Computed values

[HSE] Ba3NF3 [P21/m], (10-1) surface, ending in F over F and Ba, from the bulk band edges: CBM depth below vacuum = 0.80 eV
[r²SCAN] Mn1.25Zr3.75Si3 [P63/mcm, no. 193], random substitutional alloy: average volume per atom = 18.2 Å3/atom
[r2SCAN+rVV10] Ga2 Si1 Te1 [I-42d, no. 122], (110) surface plane, Ga termination above SiTe: vertical relaxation of surface gallium (negative towards the centre of the slab) = -0.59 angstrom
[r²SCAN] In2 La1 Pd4 Sr1 [P-6m2, no. 187], (0001) surface plane, half a plane of Sr termination above Pd: azimuthally averaged tensile surface stress = 0.3 N/m
[r2SCAN with HSE06 band edges] ordered In0.25Al0.75P [P-43m, no. 215], aluminum vacancy: (3+/1+) level relative to the valence band maximum = 0.58 eV, (3+/1+) level's depth below the conduction band minimum = 1.83 eV, (1+/1-) level relative to the valence band maximum = 1.23 eV, (1+/1-) level's depth below the conduction band minimum = 1.18 eV, (1-/2-) level relative to the valence band maximum = 1.35 eV, (1-/2-) level's depth below the conduction band minimum = 1.06 eV
[r²SCAN] Cu1 Pt7 [Fm-3m, no. 225], dilute limit of Al doping (remark: it replaces Cu; with a chemical potential of -0.66 eV for the replaced atom): E_sol relative to the pure solute element = -2.96 eV
[r2SCAN+U+rVV10] CsMoH2Br8 [P-1]: heat of formation = -0.69 eV per atom
[r2SCAN+rVV10 with HSE06 band edges] CsTeSe3 [P21/c], Se vacancy, site 4e at 0.35 0.01 0.71, in the growth that favours it most (remark: further charges may be stable): energy of formation for net charge +2 with the electron chemical potential at the VBM = 1.18 eV, energy of formation for net charge 0 with the electron chemical potential at the VBM = 0.50 eV, energy of formation for net charge -2 with the electron chemical potential at the VBM = 1.87 eV